DFT results

Bi3SbTe6 [Pm, #6], +3% biaxial strain parallel to (001) by SevenNet-0+D3(BJ) (machine-learned potential) -> elastic strain energy 7.320 meV atom⁻¹, average in-plane normal stress (+ tensile, − compressive) 1.125 GPa
Sn3Ge3N8 [P-6, #174], +2% biaxial strain parallel to (0001) by PET-MAD-S 1.6 (machine-learned potential) -> elastic strain energy 9.361 meV atom⁻¹, average in-plane normal stress (+ tensile, − compressive) 5.274 GPa
molybdenum nickel phosphide (MoNiP2) [P-3m1, #164], -0.8% biaxial strain parallel to (0001) by MACE-MPA-0 (machine-learned potential) -> elastic strain energy 1.269 meV atom⁻¹, average in-plane normal stress (+ tensile, − compressive) -1.937 GPa
iron nickel boride (FeNi3B3) [Cc, #9], +1.6% equibiaxial strain in (001), other strain components zero by SevenNet-l3i5 (machine-learned potential) -> elastic strain energy 7.343 meV atom⁻¹, average in-plane normal stress (+ tensile, − compressive) 8.121 GPa